CrFeTe2(010) surface in Imm2, 17.1 Å thin film
functional: AM05
remark: doubtful: it includes the strain energy of another functional's geometry
surface energy γ: 0.83 J m⁻²